Calculated properties

Task: estimate the r²SCAN+rVV10 result for hexagonal ZnCuCa2 [P6_3/mmc].
Answer: atomic volume 27.3 Å³ per atom

Task: estimate the the Bethe-Salpeter equation (on r²SCAN's bands) result for monoclinic ScCuCl4 [Pc].
Answer: S1 exciton binding energy (BSE) 1.063 eV, first bright exciton energy above S1 197 meV, total oscillator strength of the lowest bright exciton 0.57 per nm³, polarization-maximized oscillator strength of the lowest bright excitonic transition 1.7 per nm³ and singlet–triplet exchange splitting of the lowest exciton 65.2 meV